DFT results

At the r2SCAN+DMFT at 600 K level, cubic perovskite SrFeO3 (Pm-3m) shows a relative resistivity variation (assumed scattering rate 1/τ → 0.1/τ) of 11 %, an electronic thermal conductivity κ$_e$ in the paramagnetic state at 600 K from DMFT of 2.9 W/(m·K) and a thermoelectric power factor S²σ of the paramagnetic phase at 600 K from DMFT of 4.6 μW/(cm K²). At the r2SCAN+DMFT at 600 K with a fixed double counting level, orthorhombic Co$_3$Ge$_2$ (Pmma, no. 51) shows a relative resistivity variation (assumed scattering rate 1/τ → 0.1/τ) of 51 %. According to r2SCAN+DMFT at 600 K with a fixed double counting, tetragonal Mn$_3$Co$_3$Ga$_2$ (P$\bar{4}$m2, no. 115) (double counting: fixed, bands: r2scan, kelvin: 600) has a relative resistivity variation (assumed scattering rate 1/τ → 0.1/τ) of 1 %, a thermoelectric power factor S²σ of the paramagnetic phase at 600 K from DMFT of 1.3 μW/(cm K²) and an electronic thermal conductivity κ$_e$ in the paramagnetic state at 600 K from DMFT of 6.5 W/(m·K). At the r2SCAN+DMFT at 600 K with a fixed double counting level, tetragonal Fe$_5$Al$_6$ (I4/mmm, no. 139) (double counting: fixed, bands: r2scan, kelvin: 600) shows a relative resistivity variation (assumed scattering rate 1/τ → 0.1/τ) of 56 %. According to r2SCAN+DMFT at 600 K with J = 1.1 eV and a fixed double counting, monoclinic Zr$_2$Fe$_7$ (C2/m, no. 12) (j: 1.1, double counting: fixed, bands: r2scan, kelvin: 600) has a relative resistivity variation (assumed scattering rate 1/τ → 0.1/τ) of 3 %, a thermoelectric power factor S²σ of the paramagnetic phase at 600 K from DMFT of 0.2 μW/(cm K²) and an electronic thermal conductivity κ$_e$ in the paramagnetic state at 600 K from DMFT of 12.0 W/(m·K). At the r2SCAN+DMFT at 600 K with J = 0.5 eV and a fixed double counting level, full-Heusler Co$_2$MnGa (j: 0.5, double counting: fixed, bands: r2scan, kelvin: 600) shows a relative resistivity variation (assumed scattering rate 1/τ → 0.1/τ) of 17 %, a thermoelectric power factor S²σ of the paramagnetic phase at 600 K from DMFT of 1.5 μW/(cm K²) and an electronic thermal conductivity κ$_e$ in the paramagnetic state at 600 K from DMFT of 7.8 W/(m·K). At the r2SCAN+DMFT at 600 K with a fixed double counting level, tetragonal CaMnSb$_2$ (P4/nmm, no. 129) shows a relative resistivity variation (assumed scattering rate 1/τ → 0.1/τ) of 75 %. At the r2SCAN+DMFT at 600 K with a fixed double counting level, trigonal TaMn$_3$ (P3m1, no. 156) shows a relative resistivity variation (assumed scattering rate 1/τ → 0.1/τ) of 14 %, a thermoelectric power factor S²σ of the paramagnetic phase at 600 K from DMFT of 0.2 μW/(cm K²) and an electronic thermal conductivity κ$_e$ in the paramagnetic state at 600 K from DMFT of 13.3 W/(m·K). At the r2SCAN+DMFT at 600 K with J = 0.97 eV and a fixed double counting level, hexagonal Nb$_2$Mn$_3$Co (P6$_3$/mmc, no. 194) (j: 0.97, double counting: fixed, bands: r2scan, kelvin: 600) shows a relative resistivity variation (assumed scattering rate 1/τ → 0.1/τ) of 8 %, a thermoelectric power factor S²σ of the paramagnetic phase at 600 K from DMFT of 0.1 μW/(cm K²) and an electronic thermal conductivity κ$_e$ in the paramagnetic state at 600 K from DMFT of 13.9 W/(m·K). At the r2SCAN+DMFT at 600 K with a fixed double counting level, trigonal Hf$_2$TaMn$_3$ (P$\bar{3}$m1, no. 164) (double counting: fixed, bands: r2scan, kelvin: 600) shows a relative resistivity variation (assumed scattering rate 1/τ → 0.1/τ) of 84 %. At the r2SCAN+DMFT at 600 K with a fixed double counting level, μ-Nb6Fe7 (R-3m) shows a relative resistivity variation (assumed scattering rate 1/τ → 0.1/τ) of 32 % and an electronic thermal conductivity κ$_e$ in the paramagnetic state at 600 K from DMFT of 18.7 W/(m·K). According to r2SCAN+DMFT at 600 K with a fixed double counting, hexagonal Sc$_3$Co$_2$In$_4$ (P$\bar{6}$, no. 174) has a relative resistivity variation (assumed scattering rate 1/τ → 0.1/τ) of 75 %. According to r2SCAN+DMFT at 600 K with a fixed double counting, orthorhombic Mn$_8$Si$_2$B$_3$ (Pmmn, no. 59) has a relative resistivity variation (assumed scattering rate 1/τ → 0.1/τ) of 3 %, a thermoelectric power factor S²σ of the paramagnetic phase at 600 K from DMFT of 0.2 μW/(cm K²) and an electronic thermal conductivity κ$_e$ in the paramagnetic state at 600 K from DMFT of 9.7 W/(m·K). According to r2SCAN+DMFT at 600 K with a fixed double counting, Ta6Co16Ge7 (Fm-3m) has a relative resistivity variation (assumed scattering rate 1/τ → 0.1/τ) of 56 %. At the r2SCAN+DMFT at 600 K with a fixed double counting level, tetragonal Fe$_3$Co$_4$Ga (P4/mmm, no. 123) shows a relative resistivity variation (assumed scattering rate 1/τ → 0.1/τ) of 6 %, a thermoelectric power factor S²σ of the paramagnetic phase at 600 K from DMFT of 0.5 μW/(cm K²) and an electronic thermal conductivity κ$_e$ in the paramagnetic state at 600 K from DMFT of 11.6 W/(m·K). According to r2SCAN+DMFT at 600 K with a fixed double counting, tetragonal TiMn$_2$Ga$_5$ (I4/mmm, no. 139) has a relative resistivity variation (assumed scattering rate 1/τ → 0.1/τ) of 3 %, a thermoelectric power factor S²σ of the paramagnetic phase at 600 K from DMFT of 0.0 μW/(cm K²) and a DMFT electronic thermal conductivity κ$_e$ at 600 K of 8.22 W/(m·K). At the r2SCAN+DMFT at 600 K with a fixed double counting level, monoclinic FeCo$_4$Ni$_8$ (C2/m, no. 12) shows a relative resistivity variation (assumed scattering rate 1/τ → 0.1/τ) of 17 %, a thermoelectric power factor S²σ of the paramagnetic phase at 600 K from DMFT of 2.6 μW/(cm K²) and an electronic thermal conductivity κ$_e$ in the paramagnetic state at 600 K from DMFT of 28.9 W/(m·K). At the r2SCAN+DMFT at 600 K with a fixed double counting level, PrCo12B6 (R-3m, rhombohedral) shows a relative resistivity variation (assumed scattering rate 1/τ → 0.1/τ) of 56 %. At the r2SCAN+DMFT at 600 K with a fixed double counting level, orthorhombic Fe$_3$Ni (Cmmm, no. 65) shows a relative resistivity variation (assumed scattering rate 1/τ → 0.1/τ) of 11 %, a thermoelectric power factor S²σ of the paramagnetic phase at 600 K from DMFT of 0.1 μW/(cm K²) and an electronic thermal conductivity κ$_e$ in the paramagnetic state at 600 K from DMFT of 20.3 W/(m·K). At the r2SCAN+DMFT at 600 K with J = 0.9 eV and a fixed double counting level, tetragonal MnCoAl$_2$ (I4/mmm, no. 139) (j: 0.9, double counting: fixed, bands: r2scan, kelvin: 600) shows a relative resistivity variation (assumed scattering rate 1/τ → 0.1/τ) of 16 %, a thermoelectric power factor S²σ of the paramagnetic phase at 600 K from DMFT of 0.3 μW/(cm K²) and an electronic thermal conductivity κ$_e$ in the paramagnetic state at 600 K from DMFT of 11.3 W/(m·K). At the r2SCAN+DMFT at 600 K with a fixed double counting level, HoMn6Sn6 (P6/mmm) shows a relative resistivity variation (assumed scattering rate 1/τ → 0.1/τ) of 1 %, a thermoelectric power factor S²σ of the paramagnetic phase at 600 K from DMFT of 0.0 μW/(cm K²) and an electronic thermal conductivity κ$_e$ in the paramagnetic state at 600 K from DMFT of 6.5 W/(m·K). According to r2SCAN+DMFT at 600 K with a fixed double counting, Fe4RhGe (P4/mmm) has a relative resistivity variation (assumed scattering rate 1/τ → 0.1/τ) of 7 %, a thermoelectric power factor S²σ of the paramagnetic phase at 600 K from DMFT of 0.2 μW/(cm K²) and an electronic thermal conductivity κ$_e$ in the paramagnetic state at 600 K from DMFT of 13.1 W/(m·K). At the r2SCAN+DMFT at 600 K level, LaIrO4 (P21/c) shows a relative resistivity variation (assumed scattering rate 1/τ → 0.1/τ) of 29 % and an electronic thermal conductivity κ$_e$ in the paramagnetic state at 600 K from DMFT of 3.1 W/(m·K). According to r2SCAN+DMFT at 600 K with a fixed double counting, rhombohedral Co$_4$Ga$_3$Ge (R3, no. 146) has a relative resistivity variation (assumed scattering rate 1/τ → 0.1/τ) of 65 %. According to r2SCAN+DMFT at 600 K with a fixed double counting, monoclinic Cr$_3$Te$_4$ has a relative resistivity variation (assumed scattering rate 1/τ → 0.1/τ) of 6 %, a thermoelectric power factor S²σ of the paramagnetic phase at 600 K from DMFT of 0.1 μW/(cm K²) and an electronic thermal conductivity κ$_e$ in the paramagnetic state at 600 K from DMFT of 3.6 W/(m·K). According to r2SCAN+DMFT at 600 K with a fixed double counting, hexagonal TmMn$_6$Si$_6$ (P6/mmm, no. 191) has a relative resistivity variation (assumed scattering rate 1/τ → 0.1/τ) of 16 % and an electronic thermal conductivity κ$_e$ in the paramagnetic state at 600 K from DMFT of 12.8 W/(m·K). At the r2SCAN+DMFT at 600 K with a fixed double counting level, monoclinic Fe$_5$Ni$_7$ (C2/m, no. 12) shows a relative resistivity variation (assumed scattering rate 1/τ → 0.1/τ) of 5 %, a thermoelectric power factor S²σ of the paramagnetic phase at 600 K from DMFT of 1.1 μW/(cm K²) and an electronic thermal conductivity κ$_e$ in the paramagnetic state at 600 K from DMFT of 17.6 W/(m·K). At the PBEsol+DMFT at 600 K with a fixed double counting level, monoclinic Ca$_2$HoBiMn$_4$O$_{12}$ (Pm, no. 6) (double counting: fixed, bands: pbesol, kelvin: 600) shows a relative resistivity variation (assumed scattering rate 1/τ → 0.1/τ) of 8 %, a thermoelectric power factor S²σ of the paramagnetic phase at 600 K from DMFT of 0.5 μW/(cm K²) and an electronic thermal conductivity κ$_e$ in the paramagnetic state at 600 K from DMFT of 2.7 W/(m·K). According to r2SCAN+DMFT at 600 K with a fixed double counting, orthorhombic Hf$_3$Mn$_2$Ga$_6$ (Pmmn, no. 59) has a relative resistivity variation (assumed scattering rate 1/τ → 0.1/τ) of 4 %, a thermoelectric power factor S²σ of the paramagnetic phase at 600 K from DMFT of 0.0 μW/(cm K²) and an electronic thermal conductivity κ$_e$ in the paramagnetic state at 600 K from DMFT of 8.1 W/(m·K). According to r2SCAN+DMFT at 600 K with a fixed double counting, monoclinic Tb$_2$Fe$_3$Al (P2$_1$, no. 4) (double counting: fixed, bands: r2scan, kelvin: 600) has a relative resistivity variation (assumed scattering rate 1/τ → 0.1/τ) of 9 % and an electronic thermal conductivity κ$_e$ in the paramagnetic state at 600 K from DMFT of 9.0 W/(m·K). At the r2SCAN+DMFT at 600 K with a fixed double counting level, ErFe6Al6 (Immm, orthorhombic) shows a relative resistivity variation (assumed scattering rate 1/τ → 0.1/τ) of 8 %, a thermoelectric power factor S²σ of the paramagnetic phase at 600 K from DMFT of 0.0 μW/(cm K²) and an electronic thermal conductivity κ$_e$ in the paramagnetic state at 600 K from DMFT of 10.8 W/(m·K). According to r2SCAN+DMFT at 600 K with a fixed double counting, hexagonal CrCoGe (P6$_3$/mmc, no. 194) has a relative resistivity variation (assumed scattering rate 1/τ → 0.1/τ) of 17 %, a thermoelectric power factor S²σ of the paramagnetic phase at 600 K from DMFT of 0.4 μW/(cm K²) and an electronic thermal conductivity κ$_e$ in the paramagnetic state at 600 K from DMFT of 11.0 W/(m·K).